{"formula": "rock-salt ZrC", "case": "point defect Sb_Zr, on 1 of 16 sublattice sites", "xc": "r²SCAN", "average DOS within approximately ±0.4 eV of the Fermi level [states/eV per atom]": 0.172}
{"formula": "TiV₅", "sg": "Cmmm", "case": "(100) slab, 6.5 Å thin film", "xc": "HSE03", "calculated band gap [eV]": 0.0}
{"formula": "HfCoSi", "sg": "Pnma", "case": "(001) slab, 10.5 Å thin film", "xc": "r²SCAN", "workfunction [eV]": 3.6}
{"formula": "HfTaGe", "sg": "P4/nmm", "case": "(100) slab, 9.5 Å thin film", "xc": "rev-vdW-DF2", "calculated band gap [eV]": 0.0}
{"formula": "ZrNbSb", "sg": "Pnma", "case": "neutral Zr vacancy, 24-atom cell, from the pure elements", "xc": "HSE06", "remark": "doubtful: it includes the strain energy of another functional's geometry", "formation enthalpy [eV]": 2.6}
{"formula": "Co₃Zn", "sg": "R3̄m", "case": "(112̄0) slab, 7.5 Å thin film", "xc": "SevenNet-l3i5 (machine-learned potential)", "surface energy σ [J m-2]": 2.0}
{"formula": "MoPt₄Ni₃", "sg": "C2/m", "case": "point defect Au_Ni (next to 4 Mo and 8 Pt), on 1 of 12 sublattice sites", "xc": "PBEsol+DMFT", "largest local d moment surviving at long times in the paramagnet [μ_B]": 0.356, "maximum equal-time d-shell moment [μ_B]": 1.821}
{"formula": "La5NO2S4", "sg": "C2/m", "xc": "r²SCAN", "orientationally averaged effective hole mass (harmonic average) [m_e]": 1.968}
{"formula": "Ag₃Sn", "sg": "Imm2", "case": "(100) slab, 9.4 Å thin film", "xc": "HSE06", "calculated band gap [eV]": 0.0, "experiment": "bulk Ag3Sn (Pmmn): band gap = 0 eV (a metal, no gap)"}
{"formula": "Cs₂ThI₆", "sg": "P3̄m1", "case": "(101̄0) slab, 7.2 Å thin film", "xc": "PBEsol", "surface energy σ [J m-2]": 0.1}
{"formula": "LaYSeS", "sg": "R3m", "case": "point defect Hf_Y, on 1 of 7 sublattice sites", "xc": "MACE-MPA-0 (machine-learned potential)", "ΔE_sub [eV]": 1.9}
{"formula": "MgLa₂N₂", "sg": "I4/mmm", "case": "(100) slab, 9.3 Å thin film", "xc": "HSE06", "calculated band gap [eV]": 0.0}
{"formula": "LiAuP₂", "sg": "C2/m", "xc": "r²SCAN", "formation energy per atom [eV/atom]": -0.4}
{"formula": "Mg₄Cu₅Zn", "sg": "P4/mmm", "case": "(110) slab, 8.7 Å thin film", "xc": "HSE06", "calculated band gap [eV]": 0.0}
{"formula": "CaTaNO₂", "sg": "I4/mcm", "case": "(100) slab, 10.9 Å thin film", "xc": "r²SCAN", "ionisation energy [eV]": 5.2}
{"formula": "CuV2F12", "sg": "P-1", "case": "sheet, 2 layers", "xc": "r2SCAN+D3(BJ)-ATM", "ionisation energy [eV]": 8.3}